According to RPBE, HI on p(2×2)-O/Ru(0001), 0.25 ML O in hcp hollows (intact molecule, surface coverage 0.99 nm^-2) (remark: not checked against measurements; at best metastable, as a reacted form is lower in r2SCAN+rVV10) has an E_ads (negative for stable adsorption) of -0.26 eV.

According to ωB97M-V//r2SCAN+rVV10, hexafluoroacetylacetone (enol) adsorbed on α-cristobalite SiO2(101) with 2.4 OSiMe3 and 2.4 OH per nm² (intact molecule, surface coverage 0.61 nm^-2) (remark: not checked against measurements; distant slab atoms move, so it may depend on the cell's size; one of several forms of this termination; at best metastable, as a reacted form is lower in r2SCAN+rVV10) has an E_ads (negative for stable adsorption) of -0.75 eV.

At the rev-vdW-DF2//r2SCAN+rVV10 level, SiMe2(NMe2)2 adsorbed on bare α-Al2O3(0001) (intact molecule, surface coverage 0.73 nm^-2) (remark: not checked against measurements; at best metastable, as a reacted form is lower in r2SCAN+rVV10) shows an E_ads (negative for stable adsorption) of -2.22 eV.

According to rev-vdW-DF2//r2SCAN+rVV10, SiH3(NiPr2) adsorbed on the clean m-ZrO2(-111) surface (intact molecule, surface coverage 0.75 nm^-2) (remark: not checked against measurements) has an E_ads (negative for stable adsorption) of -0.87 eV.

At the RPBE//rev-vdW-DF2 level, MoOF2 adsorbed on O-precovered Mo(110) with 10.7 O atoms per nm² (simulation cell of 1.12 nm² in the surface plane) (remark: the same calculation in rev-vdW-DF2 missed its lab check on clean surfaces; the layer rearranges into a higher form than its reference, and a lower one may exist; an adsorbed state may be short-lived; the layer has a lower arrangement that the search missed) shows an adsorption energy (negative values indicate binding) of -1.57 eV and an adsorption energy relative to that on the clean surface (positive = destabilized) of 1.52 eV.

At the r2SCAN+rVV10//rev-vdW-DF2 level, Cu(acac)2 adsorbed on Al-terminated θ-CuAl2(001) precovered with 21.9 Cu per nm² (1.83 nm² cell, acac: acetylacetonate) (remark: the same calculation in rev-vdW-DF2 missed its lab check on clean surfaces; the surface itself rearranges; the layer rearranges into a lower form than its reference; an adsorbed state may be short-lived; it may split as it lands; the layer is metastable) shows an adsorption energy (negative values indicate binding) of -4.28 eV.

At the HSE06-D3//r2SCAN+rVV10 level, N adatom on amorphous HfO2 with 6.7 OH/nm² (at an adsorbate coverage of 0.84 per square nanometre) (remark: not checked against measurements; one small patch, and a learned potential made the glass; a bond of the surface opens) shows an E_ads (negative for stable adsorption) of -1.70 eV and an energy of adsorption from half an isolated N2 molecule of 3.21 eV.

At the rev-vdW-DF2//r2SCAN+rVV10 level, hexafluorobutadiene adsorbed on Si(110), with one H on each top Si atom (intact molecule, surface coverage 0.80 nm^-2) (remark: not checked against measurements) shows an E_ads (negative for stable adsorption) of -0.29 eV.

According to optB88-vdW//rev-vdW-DF2, PF3 on Ir(111) (remark: the same calculation in rev-vdW-DF2 missed its lab check) has an adsorption energy (negative values indicate binding) of -1.95 eV and a ΔE_form with HF, PH3 and H2 gases as the energy reference of -3.49 eV.

According to HSE06-D3//r2SCAN+rVV10, hydroxylated bixbyite Y2O3(111) (3.1 bridging OH per nm²) with adsorbed NH3 (intact molecule, surface coverage 0.52 nm^-2) (remark: not checked against measurements; a bond of the surface opens) has an E_ads (negative for stable adsorption) of -0.92 eV.

According to RPA+rSE@PBEsol//r2SCAN+rVV10, H2S on the hydrogen-terminated diamond (111) surface (one H per top-layer C atom) (intact molecule, surface coverage 1.14 nm^-2) (remark: not checked against measurements) has an E_ads (negative for stable adsorption) of -0.14 eV.

At the rev-vdW-DF2//r2SCAN+rVV10 level, ClF3/bixbyite-In2O3(111) (clean surface) (intact molecule, surface coverage 0.56 nm^-2) (remark: not checked against measurements; partly dissociated, with a bond stretched by over 18%; at best metastable, as a reacted form is lower in r2SCAN+rVV10) shows an E_ads (negative for stable adsorption) of -1.51 eV.

At the ωB97M-V//r2SCAN+rVV10 level, CoCp(CO)2 adsorbed on amorphous Si3N4 with 4.3 NH2 and 4.3 NH per nm² (intact molecule, surface coverage 0.86 nm^-2) (remark: not checked against measurements; one small patch, and a learned potential made the glass; the surface is metastable, as it has a lower form) shows an E_ads (negative for stable adsorption) of -0.77 eV.

According to vdW-DF2, SiH3(NMe2) adsorbed on TiN(111), with a full layer of O in the places of the next N, and H on one O in three (coverage 1.08 per nm², intact) (remark: not checked against measurements; an idealized termination) has an E_ads (negative for stable adsorption) of -0.81 eV.

According to rev-vdW-DF2//r2SCAN+rVV10, SiH4 adsorbed on bare InP(110) (coverage 0.68 per nm², intact) (remark: the same calculation in r2SCAN+rVV10 missed its lab check) has an E_ads (negative for stable adsorption) of -0.30 eV.

At the vdW-DF2 level, Al(OiPr)3 adsorbed on bare Cu(111) (intact molecule, surface coverage 0.67 nm^-2) (remark: the same calculation in r2SCAN+rVV10 missed its lab check; counts from the monomer, though the vapour can be largely dimers) shows an E_ads (negative for stable adsorption) of -1.13 eV.

According to optB88-vdW//rev-vdW-DF2, SiH2F2(ads) on CoSi2(111) with Si termination (remark: the same calculation in rev-vdW-DF2 missed its lab check) has an adsorption energy (negative values indicate binding) of -0.28 eV and a ΔE_form with HF, SiH4 and H2 gases as the energy reference of -2.87 eV.

At the vdW-DF2 level, EtSH adsorbed on bare RuAl(110) (coverage 1.00 per nm², intact) (remark: the same calculation in r2SCAN+rVV10 missed its lab check; at best metastable, as a reacted form is lower in r2SCAN+rVV10) shows an E_ads (negative for stable adsorption) of -0.80 eV.

At the RPBE//rev-vdW-DF2 level, the TiBr4 adsorbate on the Si termination of TiSi2(111) (C54 structure) with an existing bromine adlayer of 8.8 atoms nm⁻² (simulation cell of 1.36 nm² in the surface plane) (remark: the same calculation in rev-vdW-DF2 missed its lab check on clean surfaces; the surface itself rearranges; it may split as it lands; the layer has a lower arrangement that the search missed; the search may have missed a lower arrangement of the layer; may include a further rebuilding of the surface; the layer is metastable) shows an adsorption energy (negative values indicate binding) of 0.27 eV.